r²SCAN gives CeSnO4 [P4/mmm, no. 123] (under biaxial strain of -3% in the (001) plane) a strain energy per atom of 33.37 meV/atom and an average in-plane stress (tensile positive) of -15.20 GPa.
r²SCAN predicts that LiCd2GaS4 [I-42m, no. 121] (under biaxial strain of -1.5% in the (001) plane) has a strain energy per atom of 1.497 meV/atom and an average in-plane stress (tensile positive) of -0.718 GPa.
GGA-PBEsol predicts that chalcopyrite magnesium silicon arsenide ((100)-plane biaxial strain: +1.6%, cell clamped out of plane) has a strain energy per atom of 4.835 meV/atom and an average in-plane stress (tensile positive) of 2.050 GPa.
r²SCAN gives ZnO [P42/mnm] (+0.8% uniaxial strain along [001]) a strain energy per atom of 0.297 meV/atom and a uniaxial stress (tension positive) of 0.936 GPa.
PET-MAD-S 1.6 (machine-learned potential) gives FrPtF6 [R-3m, no. 166] (under biaxial strain of +1% in the (0001) plane) (remark: doubtful: it relaxed to a cell whose proportions differ from the given one's by over 8%) a strain energy per atom of 0.461 meV/atom and an average in-plane stress (tensile positive) of 0.404 GPa.
r²SCAN predicts that CsTiO6I [P312, no. 149] (under biaxial strain of -3% in the (0001) plane) has a strain energy per atom of 21.77 meV/atom and an average in-plane stress (tensile positive) of -6.816 GPa.
SG4 gives MgAg2SiTe4 [I-42m] (-2% biaxial strain in the (100) plane) a strain energy per atom of 2.908 meV/atom and an average in-plane stress (tensile positive) of -0.757 GPa.
r²SCAN gives MgLa2SnO6 [R-3] (+0.8% uniaxial strain along [0001]) a strain energy per atom of 0.549 meV/atom and a uniaxial stress (tension positive) of 1.699 GPa.